At the HSE06 level, an Au substitutional on Ge in β-MoGe₂ (1 in 18) shows a near-Fermi-level density of states (DOS, window half-width ≈ 0.4 eV) of 0.299 states/eV per atom.

At the PBEsol level, neutral interstitial Xe in CaLa₃Se₄ in Pm3̄m, No. 221 (32-atom cell) shows a near-Fermi-level density of states (DOS, window half-width ≈ 0.4 eV) of 0.490 states/eV per atom.

According to PBEsol, Au4Cu2Li2Zn in C2/m has a near-Fermi-level density of states (DOS, window half-width ≈ 0.4 eV) of 0.267 states/eV per atom, an arithmetic mean of the Voigt and Reuss shear moduli of 32.38 GPa, a Young's modulus (Voigt–Reuss–Hill average) of 88.72 GPa, a max. Γ phonon freq. (computed cell) of 392.1 cm^-1, an energy of mixing ΔE_mix (reference states: Au₄Cu₂Zn₃ and Au₄Cu₂Li₃, both in space group C2/m) of -10.76 meV per atom and a VRH Poisson's ratio of 0.370.

At the HSE06 level, BaAu₂GaAl in I4̄m2, No. 119 shows a near-Fermi-level density of states (DOS, window half-width ≈ 0.4 eV) of 0.429 states/eV per atom.

At the HSE06 level, a Ta substitutional on W in monoclinic WP₂ (1 in 12) shows a near-Fermi-level density of states (DOS, window half-width ≈ 0.4 eV) of 0.236 states/eV per atom.

At the r2SCAN+rVV10 level, Ta substituting for Nb (next to 12 Co and 4 Nb) in TiNb3Co8 in P3m1 (1 in 9) (remark: doubtful) shows a near-Fermi-level density of states (DOS, window half-width ≈ 0.4 eV) of 1.211 states/eV per atom, a spin polarization near EF of -20.60 %, a total spin moment per cell of 36.09 μ_B and a maximum local spin moment of 1.777 μ_B.

At the PBEsol level, NbMoO₅ in P4/nmm, No. 129 shows a near-Fermi-level density of states (DOS, window half-width ≈ 0.4 eV) of 0.309 states/eV per atom.

At the PBEsol level, Zr₄PdAg in P4/mmm, No. 123 shows a near-Fermi-level density of states (DOS, window half-width ≈ 0.4 eV) of 0.642 states/eV per atom.

According to HSE06, Hf₃NbCN₂ in Imm2, No. 44 has a near-Fermi-level density of states (DOS, window half-width ≈ 0.4 eV) of 0.345 states/eV per atom.

According to OFR2, Mo substituting for Cr in CrWN2 in Cm (1 in 8) has a near-Fermi-level density of states (DOS, window half-width ≈ 0.4 eV) of 0.437 states/eV per atom, a spin polarization near EF of 0.12 %, a total spin moment per cell of 1.468 μ_B and a maximum local spin moment of 2.734 μ_B.

According to rVV10, SnNb₂MoS₈ in P3m1, No. 156 has a near-Fermi-level density of states (DOS, window half-width ≈ 0.4 eV) of 0.389 states/eV per atom, a spin polarization near EF of -7.46 % and a maximum local spin moment of 0.380 μ_B.

At the r²SCAN level, a neutral Ir-on-W antisite defect in W₆IrCo in Pm3̄, No. 200 (32-atom cell) shows a near-Fermi-level density of states (DOS, window half-width ≈ 0.4 eV) of 0.840 states/eV per atom, a spin polarization near EF of -7.55 %, a total spin moment per cell of 9.968 μ_B and a maximum local spin moment of 1.739 μ_B.